According to RPBE//rev-vdW-DF2, Cl* on Al/Ru-terminated RuAl(110) (remark: the same calculation in rev-vdW-DF2 missed its lab check) has a surface binding energy of the adsorbate, Eb (negative if bound) of -3.13 eV and an E_f (vs. HCl(g), H2(g)) of -0.93 eV.
According to ωB97X-D3(BJ), the reactant adduct in the vapor-phase ligand-exchange step IrF6 + Ga(CH3)3 → Ir(CH3)F5 + Ga(CH3)2F (spin multiplicity 4) has a gallium–fluorine distance for the bond that the reaction forms of 1.95 Å and a Mayer bond index of the Ga-F bond that the reaction creates of 0.46.
According to PBEsol, Al migration along a Σ3 [1-10](112) symmetric tilt boundary of bcc-Mo (remark: the same calculation in r2SCAN missed its lab check) has an excess energy of Al on a substitutional site over the most favorable Al configuration there of 0.00 eV and a relative energy of the substitutional Al–vacancy pair on Mo sites, referenced to the most stable Al state there of 2.56 eV.
According to r2SCAN+rVV10 in VASP, TaCl5 on a suspended single layer of WSe2 (not dissociated, surface concentration 0.66E14 cm-2) (remark: not checked against measurements) has an adsorption energy, negative when adsorption is favourable of -0.47 eV.
According to r2SCAN+rVV10//rev-vdW-DF2, the reaction CH3OH* → CH3* + OH* on Ru(10-15) precovered with 2.4 Me-amd per nm² (1.69 nm² cell, Me-amd: N,N'-dimethylacetamidinate) (remark: the same calculation in rev-vdW-DF2 missed its lab check on clean surfaces' barriers) has an activation energy from the adsorbed reactant of 1.39 eV, a reverse activation energy relative to the separately adsorbed products of 2.37 eV and a transition-state energy relative to the gas-phase reactant of 0.55 eV.
At the r²SCAN level, an O atom (bonded to 2 In, 1 Ga and 1 Zn; 3.35 Å from the defect) at an O vacancy holding one H (charge -1; as H on metal; the missing O was bonded to 2 In and 2 Zn; nearest metals Zn at 1.7 Å, In at 1.8 Å, Zn at 2.0 Å, In at 2.4 Å and In at 3.5 Å) in amorphous multicomponent oxide with In, Ga and Zn cations in a mole ratio of 2:1:3 (remark: not checked against measurements; a learned potential made the glass; it may ionize in a larger cell; metals trap two of the electrons, and in HSE06 such forms are almost never as stable as charge +1; without the cell's charged background, about 0.2 eV higher per unit of positive charge; with the core hole its sign may differ) shows an initial-state contribution to the O 1s binding energy shift from the average over O atoms in the defect-free film of -0.05 eV and a defect-induced initial-state shift in the O 1s binding energy of the same atom of -0.09 eV.
According to r2SCAN molecular dynamics, one impact of a neutral 25 eV Ar atom on reconstructed bare β-Si3N4(0001) (θ = 0° from the surface normal, impact parameter b = 1.78 Å (N, depth 0.8 Å) and 0.46 Å (Si, depth 1.9 Å), T_slab = 0 K, depth = 0 at the topmost host atom, negative above) (remark: one trajectory, not a mean) has a slab kinetic energy at 42.3 fs of 9.66 eV, a slab kinetic energy at 58.6 fs of 5.96 eV, a slab kinetic energy at 74.4 fs of 5.15 eV, a slab kinetic energy at 89.1 fs of 4.87 eV, a slab kinetic energy at 117 fs of 7.32 eV and a slab kinetic energy at 130.8 fs of 8.65 eV.
According to HSE06, a defect pair of a substitutional C impurity at the O site and a substitutional Ta impurity at the Zr site in m-zirconia (charge 0, spin 1/2, on the O site with 4 Zr at a mean 2.21 Å, about C1 symmetry, nucleus: Ta with 6 O at 1.95 to 2.28 Å and 1 C at 2.04 Å, part of the defect, 2.04 Å from the atom with the most spin) (remark: this charge is never the stable one) has a spin density integrated over the atom's Voronoi cell of -0.010 electrons, a s contribution to the site's PAW-sphere spin magnetisation of -0.016 electrons, a d-orbital spin population in the atom's PAW sphere of -0.013 electrons and a f-electron spin density integrated over the atomic PAW sphere of 0.005 electrons.